Computed values

a free-standing (101) film of 6 cation layers cut from rutile (P42/mnm) TiO2, 2×1 cell, with 2 HCl taken up on each face per 50 Å² cell
functional: r²SCAN+rVV10
remark: not checked against measurements
effective coordination number (ECoN) of cation layer 1, counted from the surface (average of the two surfaces): 4.7
effective coordination number (ECoN) of cation layer 2, counted from the surface (average of the two surfaces): 5.7
effective coordination number (ECoN) of cation layer 3, counted from the surface (average of the two surfaces): 5.9

S substituting for Al at the Σ9 (221)[1-10] symmetric tilt grain boundary in CsCl-type NiAl, one solute atom per 0.74 nm²
functional: GGA-PBEsol
remark: not checked against measurements
segregation energy at the most stable site, relative to a substitutional site in bulk NiAl (negative = favorable segregation): -1.45 eV

cubic Cu (Fm-3m), interstitial B paired with interstitial H, 108-site cell, pair separation 4.37 Å, no common host neighbours, B with 6 and H with 6 Cu neighbours
functional: r²SCAN
remark: not checked against measurements; the lone B has another site of nearly the same energy
Eb (positive if bound): 0.010 eV

gaseous InH2(PH3), name: dihydrido(phosphine)indium
functional: ωB97M-V without VV10//ωB97X-D3(BJ)
total dipole moment: 3.52 D

bare TiC(100), MoO2Cl2 adsorbed, 1.21 nm² cell
functional: RPBE//r²SCAN+rVV10
remark: not checked against measurements
adsorption energy for molecular (undissociated) adsorption, negative if favorable: -1.44 eV

elementary step HN(CH3)2* → CH3NHCH2* + H* at the Al/Co-terminated (110) surface of CoAl
functional: harmonic transition-state theory on RPBE//rev-vdW-DF2
log10(k1/s⁻¹), forward step, T = 200 °C: 5.4
log10(k1/s⁻¹), forward step, T = 300 °C: 6.7
log10(k1/s⁻¹), forward step, T = 400 °C: 7.6
log10 of the site-normalized backward rate constant in s⁻¹ at unit coverages, 300 °C: 4.2
log10 of the reaction probability per incident gas molecule at 300 °C: -9.0

dissociative attachment of a free electron to SO2Br2 (gas phase, products SO2Br⁻ and Br)
functional: r²SCAN-D4//ωB97X-D3(BJ)
remark: not checked against measurements
0 K thermochemical threshold energy: -2.12 eV

zincblende Si0.5Ge0.5, cobalt in an interstitial position (Co_{i}), chemically ordered alloy, total spin moment of 2 μ_B in the +1 charge state and 3 μ_B in the 0 charge state
functional: HISS
remark: such values missed their lab check
photoluminescence linewidth at 0 K for recombination of a conduction-band electron with the defect in charge state +1: 0.04 eV
emission FWHM at 0 K for hole capture in charge state 0: 0.05 eV